Simulation summary

Compound  Space group  Theory  Remark  Result
AcGaRuO$_{6}$  #163  HSE06  -  computed min. direct gap 1.55 eV
C16H12N2OS  P-1  r²SCAN+rVV10  -  computed min. direct gap 2.92 eV
BaZnSn$_{2}$F$_{8}$  #2  HSE06  -  computed min. direct gap 4.71 eV; computed energy gap including spin-orbit interaction 4.61 eV; computed spin-orbit-corrected direct band-gap energy 4.69 eV
LiBiUS$_{4}$  #74  HSE06  -  computed min. direct gap 2.49 eV
La$_{3}$NbO$_{4}$S$_{3}$  #33  HSE06  -  computed min. direct gap 3.56 eV; computed energy gap including spin-orbit interaction 3.54 eV
Ra$_{2}$NiCoS$_{4}$  #99  HSE06  -  computed min. direct gap 1.45 eV
LaAuOS  #4  HSE06  -  computed min. direct gap 3.44 eV; computed energy gap including spin-orbit interaction 3.13 eV; computed spin-orbit-corrected direct band-gap energy 3.28 eV
Na$_{2}$MnNpS$_{4}$  #10  HSE06  -  computed min. direct gap 2.13 eV
Rb$_{2}$AgCl$_{7}$  #12  r²SCAN+rVV10  -  computed min. direct gap 0.92 eV
Cs$_{3}$KAg$_{2}$As$_{2}$  #6  r²SCAN+rVV10  -  computed min. direct gap 1.25 eV
Rb$_{2}$U$_{3}$MoO$_{12}$  #12  HSE06  -  computed min. direct gap 1.42 eV
C$_{6}$H$_{5}$O$_{7}$PSSn$_{2}$  #2  HSE06  -  computed min. direct gap 4.27 eV; computed energy gap including spin-orbit interaction 4.18 eV; computed spin-orbit-corrected direct band-gap energy 4.26 eV
Ca2FeRhO6  P-1  HSE06  -  computed min. direct gap 0.84 eV
silver vanadium phosphorus oxide  #12  GW (G0W0@r²SCAN)  -  computed min. direct gap 3.71 eV; quasiparticle weight at the valence band maximum 0.74; Z factor at the conduction band edge 0.70; computed energy gap including spin-orbit interaction 3.62 eV; computed spin-orbit-corrected direct band-gap energy 3.67 eV
Tl2ErYSe4  P2/m  r²SCAN+rVV10  4f levels left out  computed min. direct gap 1.52 eV; computed energy gap including spin-orbit interaction 1.28 eV; computed spin-orbit-corrected direct band-gap energy 1.47 eV
CaAl$_{2}$Si$_{6}$O$_{16}$  #1  HSE06  -  computed min. direct gap 6.40 eV; computed energy gap including spin-orbit interaction 6.40 eV
MgTi$_{3}$S$_{6}$  #164  HSE06  -  computed min. direct gap 1.04 eV
Cs$_{2}$ZrBr$_{2}$F$_{4}$  #139  HSE06  -  computed min. direct gap 5.76 eV; computed energy gap including spin-orbit interaction 5.63 eV; computed spin-orbit-corrected direct band-gap energy 5.64 eV
RbPdScCl$_{6}$  #149  HSE06  -  computed min. direct gap 3.49 eV
KSr$_{2}$F$_{6}$  #71  r²SCAN  -  computed min. direct gap 1.23 eV
Rb$_{2}$PaI$_{5}$Br  #107  HSE06  -  computed min. direct gap 3.23 eV
Na3Cr3SiSe8  R-3m  r²SCAN  -  computed min. direct gap 0.92 eV
Rb$_{3}$NaAg$_{2}$Bi$_{2}$  #6  HSE06  -  computed min. direct gap 1.32 eV; computed energy gap including spin-orbit interaction 0.82 eV; computed spin-orbit-corrected direct band-gap energy 0.98 eV
Ca$_{2}$Ga$_{2}$Sn$_{2}$O$_{9}$  #60  HSE06  -  computed min. direct gap 4.24 eV; computed energy gap including spin-orbit interaction 4.24 eV; computed spin-orbit-corrected direct band-gap energy 4.24 eV